Computed values

Crystal  Space group  System  Method  Principal component of A(¹⁴N) with the smallest absolute value [MHz]  ¹⁴N principal hyperfine coupling constant (middle by magnitude) [MHz]  ¹⁴N HFC tensor principal value of greatest magnitude [MHz]  Core-polarization correction to the ¹⁴N Fermi-contact hyperfine coupling [MHz]
wurtzite AlN  -  complex of aluminum-site titanium and aluminum-site hafnium, charge 0, spin 1, about C1 symmetry, nucleus: N with 3 Al at 1.88 to 1.90 Å and 1 Hf at 2.09 Å, 4.8 Å from the atom with the most spin  HSE06  2.39  2.58  4.27  -0.49
hexagonal GaN  -  complex of gallium-site manganese and gallium-site boron, charge -1, spin 5/2, about C1 symmetry, nucleus: N with 3 Ga at 1.91 Å and 1 Mn at 2.08 Å, 2.08 Å from the atom with the most spin  HSE06  1.16  1.22  2.23  -0.29
h-BN  P63/mmc  B on N's site next to Be on B's site, at the measured lattice, charge 0, spin 1/2, about Cs symmetry, nucleus: N with 3 B at 1.45 to 1.47 Å, 2.51 Å from the atom with the most spin, mean of 2 alike  HSE06  -0.85  -1.07  2.07  -0.76